DFT results

VIrSn (F-43m, No. 216)
functional: r²SCAN
remark: signs depend on the cell's orientation
Pockels coefficient (r41): -1.91 pm/V

Ni2Pd (Immm, No. 71)
functional: r²SCAN
remark: In frozen waves, with the same functional and other k-points, the mode nearest to the one at 249i cm⁻¹ lies at 106, so that frequency is doubtful
bulk modulus: 199 GPa

BaTb2S4 (Pnma, No. 62), 600 K
functional: r2SCAN+rVV10
lattice thermal conductivity within one 100 nm grain (a): 0.97 W/(m K)
lattice thermal conductivity within one 100 nm grain (b): 2.0 W/(m K)
lattice thermal conductivity within one 100 nm grain (c): 1.1 W/(m K)

AgC5O3NH4S (C2)
functional: r²SCAN
remark: signs depend on the cell's orientation
second-harmonic coefficient (d16): 1.06 pm/V
second-harmonic coefficient (d14): -0.86 pm/V
second-harmonic coefficient (d22): -0.54 pm/V
second-harmonic coefficient (d23): 0.46 pm/V

Ca2CoF6 (P2_1/c, No. 14)
functional: r2SCAN+U and HSE06
highest polar longitudinal frequency: 513 cm-1

CaGeO3 (C2/c, No. 15)
functional: r²SCAN
highest phonon frequency: 902 cm-1
highest longitudinal phonon frequency at gamma: 891 cm-1
mean phonon frequency: 374 cm-1
Debye temperature of the mean phonon frequency: 717 K
widest phonon gap: 145 cm-1
zero point energy: 69.5 meV/atom

Sc6ReO12 (R-3, No. 148)
functional: r²SCAN
mean on site force constant (Sc): 240 N/m
mean on site force constant (Re): 620 N/m
mean on site force constant (O): 206 N/m

A15 Mo3Sn (Pm-3n, No. 223)
functional: r²SCAN
vibrational free energy (50 K): 33 meV/atom
vibrational free energy (100 K): 31 meV/atom
vibrational free energy (200 K): 15 meV/atom
vibrational free energy (298 K): -11 meV/atom
vibrational free energy (600 K): -135 meV/atom
vibrational free energy (1000 K): -359 meV/atom

CaB2N2H10 (C2)
functional: r2SCAN+rVV10
spontaneous polarisation: 2.4 μC/cm²
switching barrier upper bound: 7.5 meV/atom
polar well depth upper bound: 7.5 meV/atom
ideal switching field upper bound: 106 MV/cm
non-polar reference's energy above the crystal: 7.5 meV/atom

Re2SbO6 (C2/c, No. 15)
functional: r2SCAN+SOC
remark: The undoped crystal's own electrons and holes change the coefficient by 10 μV/K or more up to 10²¹ per cm³ at 300 K, up to 10²¹ at 600 K and up to 10²¹ at 900 K, and the second set's often at heavier doping and lower temperature too. Those values, of which some even have their sign reversed, hang on the overlap, and on giving electrons and holes the same relaxation time. r2SCAN can close a real gap. HSE06 gives these bands no gap
undoped Seebeck coefficient (best conducting, 300 K): -4 μV/K
undoped Seebeck coefficient (best conducting, 600 K): -4 μV/K
undoped Seebeck coefficient (best conducting, 900 K): -2 μV/K
undoped Seebeck coefficient (second, 300 K): -15 μV/K
undoped Seebeck coefficient (second, 600 K): -26 μV/K
undoped Seebeck coefficient (second, 900 K): -27 μV/K

Na4Al3Ge3O12Br (P-43n, No. 218)
functional: r²SCAN
largest shear thickness coupling k2: 3.5 %
largest clamped film e31f: 0.23 C/m²
largest harvesting figure: 1.2 GPa

FeSi-type RuSi (P213), Ru 3d5/2 core level
functional: HSE
binding energy from the valence band top: 278.30 eV

1T-HfS2 (P-3m1, No. 164)
functional: r2SCAN+rVV10
rms displacement along one axis at 298 K (Hf): 0.093 Å
rms displacement along one axis at 298 K (S): 0.090 Å

Bi3SbS6 (Cmc2_1, No. 36)
functional: r2SCAN and r2SCAN+rVV10
refractive indices for light polarised (along a): 3.276
refractive indices for light polarised (along b): 3.420
refractive indices for light polarised (along c): 3.620

NaMgSb (P4/nmm)
functional: r2SCAN and r2SCAN+rVV10
electronic permittivity: 7.66
ionic permittivity: 7.13
refractive index: 2.77
birefringence: 0.280
reflectance below the gap: 0.220
electronic polarisability: 13.4 Å³ per formula unit

Ag4MnGe2S7 (Cc)
functional: r²SCAN
rms displacement at 298 K (Ge, a): 0.108 Å
rms displacement at 298 K (Ge, b): 0.111 Å
rms displacement at 298 K (Ge, c): 0.112 Å
rms displacement at 298 K (S, a): 0.132 Å
rms displacement at 298 K (S, b): 0.134 Å
rms displacement at 298 K (S, c): 0.128 Å